Simulation summary

LAK on r2SCAN geometries run on ZnSe (F-43m) with As on 1.56% of the Se sites (3.4×10²⁰ cm⁻³), periodic array of neutral dopants, at the undoped r2SCAN lattice, no spin-orbit coupling (remark: not checked against measurements; its carriers are neither clearly free nor bound; the valence band edge is ill-defined) finished: calculated mean energy of the in-gap dopant band (minority spin, VBM = 0) = 0.10 eV, calculated E_min − EV for the minority-spin impurity band in the band gap = -0.01 eV, calculated E_top − E_VBM of the minority-spin in-gap impurity band = 0.19 eV, fractional occupancy of the in-gap impurity band in the minority-spin channel = 62 %, degree of localisation on As of the minority-spin impurity band in the gap = 19 %, weight on the first coordination shell of As of the minority-spin impurity band (IB) within the bandgap = 16 %
TASK on r2SCAN geometries run on ZnSe (F-43m) with Cu on 6.25% of the Zn sites (1.4×10²¹ cm⁻³), periodic array of neutral dopants, at the undoped r2SCAN lattice, no spin-orbit coupling (remark: not checked against measurements; its carriers are neither clearly free nor bound; the valence band edge is ill-defined) finished: calculated mean energy of the in-gap dopant band (minority spin, VBM = 0) = 0.17 eV, calculated E_min − EV for the minority-spin impurity band in the band gap = -0.02 eV, calculated E_top − E_VBM of the minority-spin in-gap impurity band = 0.40 eV, fractional occupancy of the in-gap impurity band in the minority-spin channel = 53 %, degree of localisation on Cu of the minority-spin impurity band in the gap = 48 %, weight on the first coordination shell of Cu of the minority-spin impurity band (IB) within the bandgap = 27 %